## Mg4NiAg3 (space group P4/mmm, no. 123)
r2SCAN meta-GGA results
E_form: -0.17 eV/atom

## PbFe2I8 (space group C2/m)
r2SCAN+U+rVV10 results
E_form: -0.35 eV/atom

## Cs5CuP2 (space group P6_3/mmc, no. 194)
r2SCAN+rVV10 results
E_form: -0.39 eV/atom

## Sc2MgRh3 (space group P-3m1)
r2SCAN meta-GGA results
E_form: -0.94 eV/atom